Calculations on ZnSnS [Cmcm] (at 1 GPa) with HSE06 yield a N(E) within ~0.2 eV of E$_{F}$ of 0.158 states/eV per atom. With LDA, we obtain for VRhCoIr [Pmmm] (ε$_{biax}$ = +1.6% in the (001) plane) a N(E) within ~0.2 eV of E$_{F}$ of 0.693 states/eV per atom and an average v$_{F}$ of 3.860 10⁵ m/s. With r²SCAN, we obtain for Co8NiPt [P3m1] a N(E) within ~0.2 eV of E$_{F}$ of 0.655 states/eV per atom, a spin polarization around the Fermi energy of -59.70 % and a largest local magnetic moment (spin contribution) of 1.922 μ_B. With GGA-PBEsol, we obtain for NiAgAl2 [Imm2] a N(E) within ~0.2 eV of E$_{F}$ of 0.393 states/eV per atom and an average v$_{F}$ of 6.842 10⁵ m/s. With r²SCAN, we obtain for Mg$_{4}$PdCu$_{2}$ [R$\bar{3}$m] a N(E) within ~0.2 eV of E$_{F}$ of 0.346 states/eV per atom. With vdW-DF2, we obtain for BaCu$_{2}$Si [R3m] a N(E) within ~0.2 eV of E$_{F}$ of 0.494 states/eV per atom and an average v$_{F}$ of 4.637 10⁵ m/s. Calculations on RuCoCuAl [P4mm] (+3% shear strain between [001] and [110]) with GGA-PBEsol yield a N(E) within ~0.2 eV of E$_{F}$ of 1.170 states/eV per atom, an average v$_{F}$ of 2.582 10⁵ m/s, a spin polarization around the Fermi energy of -38.68 %, a largest local magnetic moment (spin contribution) of 1.054 μ_B, a strain energy of 5.144 meV atom⁻¹ and a shearing stress (τ) of 4.556 GPa. Calculations on Fe$_{4}$Pt$_{3}$Mn [Pmmm] with r2SCAN+SOC yield a N(E) within ~0.2 eV of E$_{F}$ of 0.581 states/eV per atom, a largest local magnetic moment (spin contribution) of 3.827 μ_B and a largest orbital moment magnitude on any atom of 0.071 μ_B.